Calculated properties

Formula & Functional & Remark & Substitutional Ta energy relative to the most stable Ta site there [eV] & Energy of the Ta–vacancy complex on Rh sites above the most stable Ta configuration there [eV] & Energy of the Ta interstitial/interstitialcy relative to the lowest-energy Ta configuration there [eV] \\
\hline
tantalum diffusion along the (001) Σ5 twist boundary in fcc Rh & RPBE & the same calculation in r2SCAN missed its lab check & 0.00 & 1.16 & 1.52 \\